DFT results

HSE06 gives MnPrCsTe3 in Cmcm, #63 (remark: 4f levels left out) a computed band gap of 2.1 eV. r²SCANh predicts that W8Ti7ZrTl8O40F8 in Cm, #8 has a computed band gap of 4.2 eV. r2SCAN predicts that Co2PS3 in P21 has a computed band gap of 0.0 eV. r²SCAN+rVV10 predicts that InCrO3 in Pnma has a computed band gap of 1.6 eV. evGW0 gives NbSeBr3 in P2/c, #13 a computed band gap of 2.1 eV. DD-r²SCANH with spin-orbit coupling predicts that ordered Mg0.75Zn0.25Te in P-43m, #215 has a computed band gap of 3.1 eV. HSE06 gives HfMgN2 in I4_1/amd, #141 a computed band gap of 1.8 eV. G0W0 with spin-orbit coupling predicts that ZrCa2O4 in Pbam, #55 has a computed band gap of 6.2 eV. r²SCANh predicts that Ga16Ge7SiS8 in I-4, #82 has a computed band gap of 1.8 eV. r2SCAN predicts that Mo3CrIn17O36 in P1, #1 has a computed band gap of 1.6 eV. HSE06 gives CdTi(BO3)2 in R-3 a computed band gap of 4.5 eV. HSE06 gives AlGa2AsTe3 in P1, #1 a computed band gap of 1.6 eV. HSE06 predicts that AlSr3Sb3 in Cmce, #64 has a computed band gap of 1.0 eV. When it is measured, the band gap is 0.7 eV. r²SCAN+rVV10 predicts that chalcopyrite AlCuTe2 has a computed band gap of 1.7 eV. Experiment gives it a band gap of 2.06 eV (chalcopyrite, 300 K). HSE06 predicts that ScIn8(AsF6)7F6 in R-3 has a computed band gap of 2.0 eV. r2SCAN gives Al9Eu5 in R-3m, #166 a computed band gap of 0.0 eV. HSEsol gives Al8Cu4Ag4OTe15 in P1, #1 a computed band gap of 2.2 eV. HSEsol gives AgPb11Sn4Te16 in P1 a computed band gap of 0.0 eV. DD-r²SCANH with spin-orbit coupling gives YRbTe2 in P6_3/mmc, #194 a computed band gap of 2.2 eV. HSE06 with spin-orbit coupling predicts that SnCdCu2SeS3 in Cm, #8 has a computed band gap of 0.9 eV. r2SCAN gives InN in F-43m, #216 a computed band gap of 0.0 eV. Measurements on it find a band gap of 0.61 eV (zincblende, direct). HSE06 predicts that InLa3N in Cmcm, #63 has a computed band gap of 0.0 eV. HSE06+D3 gives CdHg2SeS2 in Cmc2_1, #36 a computed band gap of 0.9 eV. HSE06 predicts that Cd2SiP4O14 in C2/c, #15 has a computed band gap of 6.2 eV.